According to DFT-r2SCAN, interstitial O in AlSb (space group F-43m) (neutral) (remark: rough, as an atom is too loosely held to be harmonic) has an on-site force constant of O (softest direction) of 0.5 eV/Å², an on-site force constant of O (intermediate direction) of 2.3 eV/Å² and an on-site force constant of O (stiffest direction) of 46.0 eV/Å².